Simulation summary

hybrid DFT (HSE06) gives substitutional silicon on the phosphorus site (Si_P) (4-fold site) in Na3Ca3AlP4 [P63mc] (on 1 of 16 sublattice sites) a computed maximum gap around the Fermi energy of 1.248 eV, a computed electronic gap between occupied and empty levels of 0.000 eV, a total magnetic moment per cell of 1 Bohr magnetons and a maximum local spin moment of 0.184 Bohr magnetons.

DFT-PBEsol predicts that Pt4NiCu4 [I4/mmm] has an E_form of -0.07 eV/atom.

HISS+SOC gives TaNb2W4Cr [C2/m] a density of states within about 0.4 eV of the Fermi energy of 0.500 states/eV per atom.

DFT (r2SCAN) gives the (010) face of La3Rh2In3 [C2/m] (7.2 Å thick layer) a mean distance to the closest neighbouring atom of 2.713 Å, a slab thickness d between the centres of the outermost atoms of 5.113 Å and a shortest interatomic distance d_min of 2.447 Å.

hybrid DFT (HSE06) gives the (001) face of Nb8Pd [Fmmm] (13.7 Å thick layer) a vacuum work function of 4.59 eV.

r2SCAN+rVV10 gives an atomically thin sheet of Pb2CdI6 [P-31m] (1L nanosheet) an ionisation energy of 6.56 eV.

PET-OMAD-S (machine-learned potential) predicts that S substituting for C in rock-salt NbC [Fm-3m] (1 in 27) has a substitution energy E_sub of 0.11 eV.

hybrid DFT (HSE06) predicts that In5NAs4 [I-4] has a computed electronic gap between occupied and empty levels of 0.118 eV.